First-principles data

- free-standing (011) slab of monoclinic (P21/c) HfO2 with 8 cation layers, with 1 HF taken up on each face per 37 Å² cell: one-shot HSE06 on r2SCAN+rVV10 orbitals and geometries (remark: not checked against measurements) surface formation energy (mean of both faces, relative to the crystal and free HF at 0 K) 0.38 J m⁻², total energy referenced to the bulk monoclinic (P21/c) crystal and isolated HF molecules at T = 0 K 110.9 meV per cation, reaction energy per HF taken up by the bare film (negative if exothermic) -2.869 eV
- a free-standing (100) film of 6 cation layers cut from polar orthorhombic (Pca21) Hf0.5Zr0.5O2, polar axis c, Hf and Zr in alternate planes, with 2 H2O taken up on each face per 26 Å² cell: one-shot HSE06 on r2SCAN+rVV10 orbitals and geometries (remark: the same calculation in r2SCAN+rVV10 missed its lab check) surface formation energy (mean of both faces, relative to the crystal and free H2O at 0 K) 0.03 J m⁻², reaction energy per H2O taken up by the bare film (negative if exothermic) -1.132 eV
- free-standing (100) slab of monoclinic (P21/c) ZrO2 with 6 cation layers, at -3% biaxial strain, bare: r2SCAN+rVV10 (remark: not checked against measurements) surface formation energy (mean of both faces, relative to the equally strained crystal) 2.06 J m⁻², energy relative to the unstrained bulk monoclinic (P21/c) phase 630.3 meV per cation, bulk energy difference ΔE (equally strained parent crystal minus unstrained monoclinic P21/c) 71.5 meV per cation, absolute difference in E_vac between the top and bottom surfaces 0.00 eV
- c-CeO2(100) (fluorite, Fm-3m, free-standing slab, 6 cation layers), with 2 H2O taken up on each face per 29 Å² cell: r2SCAN+rVV10 (remark: this method missed its lab check) surface formation energy (mean of both faces, relative to the crystal and free H2O at 0 K) 0.00 J m⁻², reaction energy per H2O taken up by the bare film (negative if exothermic) -1.762 eV
- Mo1 Si2, (1 1 -1)-oriented surface, C11b structure, unreconstructed, vicinal to (110), third lowest-energy edge termination in PBEsol at midway chemical potentials, whose least coordinated atom is Mo with 5 neighbours, with 1 fewer Si atom per period than the crystal and its terraces would have: r2SCAN+rVV10 on rescaled PBEsol geometries (remark: not checked against measurements; run without spin, though a magnetic state lies lower) surface formation energy (chemical potentials midway between the pure elements' limits) 3.08 J m⁻²
- (0001)-cut slab of B4 (wurtzite, P63mc) AlN with 3 cationic layers and vacuum on both sides, 2×2 cell, with 3 × (F⁻ added on the positive face and H⁺ added on the negative face) per 33 Å² cell: r2SCAN+rVV10 (remark: not checked against measurements) surface formation energy (mean of both faces, relative to the crystal and free HF at 0 K) 0.00 J m⁻², energy with respect to bulk wurtzite (P63mc) and gas-phase HF at 0 K -1.2 meV per cation
- VSi2 (space group P6222), (11-21) surface, outer planes as cut: VSi2/VSi2/VSi/Si at depths of 0.0/0.4/0.7/0.8 Å: rev-vdW-DF2 (remark: not checked against measurements) surface formation energy 2.15 J m⁻²
- orthorhombic Pt1 Si1(111) (space group Pnma), outer planes as cut: Si/Pt/Si/Si at depths of 0.0/0.3/0.4/0.5 Å, axes: 5.7 × 3.6 × 6.0 Å: rev-vdW-DF2 (remark: not checked against measurements) surface formation energy (at mid-range chemical potentials) 1.43 J m⁻², surface formation energy (Si-poor limit) 1.52 J m⁻², surface formation energy (Si-rich limit) 1.34 J m⁻²